DFT results

| formula | case | method | remark | result |
|---|---|---|---|---|
| hydroxylated α-Al<sub>2</sub>O<sub>3</sub>(0001) (15.3 bridging OH nm⁻²) | reaction O-H* + Al(acac)3 → O-Al(acac)2* + Hacac (first ligand exchange), calculated in a cell of 1.37 square nanometers | r²SCAN+rVV10 | not checked against measurements; other bonds change too | E<sub>rxn</sub> (non-interacting reactants to non-interacting products) 0.03 eV; net energy change for adsorption plus surface reaction, starting from separated reactants and excluding product desorption -0.58 eV; gaseous product desorption energy 0.60 eV |
| the reaction AlHCl2* → AlCl2* + H* on Al-terminated NiAl(100) | - | rev-vdW-DF2 | this method puts whole depositions too far uphill | ΔE of reaction with adsorbates at infinite separation 0.02 eV |